Computed values

Bi2Ti2O7 in C2/m, electrons / r²SCAN + spin-orbit coupling / Seebeck coefficient (1e+18 cm⁻³ doping, 900 K): -709 μV/K / Seebeck coefficient (1e+19 cm⁻³ doping, 900 K): -511 μV/K / Seebeck coefficient (1e+20 cm⁻³ doping, 900 K): -318 μV/K / Seebeck coefficient (1e+21 cm⁻³ doping, 900 K): -147 μV/K